Formula & Symmetry & System & experiment & Theory & Remark & Result \\
\hline
rhombohedral zinc silicon nitride & R3m & +1.5% biaxial strain in the (0001) plane, other dimensions held & - & vdW-DF & - & hole mass (harmonic mean over directions) 0.491 m_e; energy relative to the unstrained cell 5.505 meV/atom; mean in-plane stress, positive in tension 5.167 GPa \\
B1 sodium fluoride & - & - & - & GLLB-SC & doubtful & hole mass (harmonic mean over directions) 4.203 m_e \\
GaAl2P2As & P3m1 & - & - & DFT (PBEsol) & - & hole mass (harmonic mean over directions) 0.214 m_e \\
trigonal ordered Ge$_{0.25}$Si$_{0.75}$ & P3m1 & +1.6% biaxial strain in the (0001) plane, other dimensions held & - & GFN1-xTB (tight binding) & - & hole mass (harmonic mean over directions) 0.307 m_e; energy relative to the unstrained cell 6.660 meV/atom; mean in-plane stress, positive in tension 2.822 GPa \\
SrCu2Se2 & I4/mmm & - & - & DFT (PBEsol) & doubtful & hole mass (harmonic mean over directions) 1.137 m_e \\
Li3Sb & Fm-3m & +1.6% uniaxial strain along [110] & - & PBEsol+D3 & - & hole mass (harmonic mean over directions) 0.268 m_e; energy relative to the unstrained cell 0.935 meV/atom; uniaxial stress, positive in tension 1.157 GPa \\
6H-carborundum & P6$_{3}$mc & -1.5% uniaxial strain along [0001] & unstrained SiC (6H, P63mc): hole mass 1 m_e & DFT (r2SCAN) & - & hole mass (harmonic mean over directions) 0.501 m_e; energy relative to the unstrained cell 4.382 meV/atom; uniaxial stress, positive in tension -8.810 GPa \\
cubic ordered CaTe$_{0.75}$Se$_{0.25}$ & Pm$\bar{3}$m & - & - & DFT (PBEsol) & - & hole mass (harmonic mean over directions) 0.309 m_e; shear modulus (Hill average) 27.25 GPa; Young's modulus (Hill average) 67.42 GPa; highest zone-centre vibration of the computed cell 191.8 cm⁻¹; energy of mixing from CaSe and CaTe in the Fm-3m structure 31.85 meV/atom; Poisson's ratio (Hill average) 0.237 \\